Computed values

## ZrCp(NMe2)3 adsorbed on Si(100)-(2×1), with one F on each dimer atom, coverage 0.85 per nm², intact
r²SCAN+rVV10 results
remark: at best metastable, as a reacted form is lower in r2SCAN+rVV10
shortest bond length between an Zr atom of the adsorbate and an F atom of the surface: 2.29 Å
shortest bond length between an N atom of the adsorbate and an Si atom of the surface: 1.86 Å
largest adsorption-induced change in Zr-N bond length: 0.329 Å
largest adsorption-induced change in Zr-C bond length: -0.045 Å
largest adsorption-induced change in C-N bond length: 0.039 Å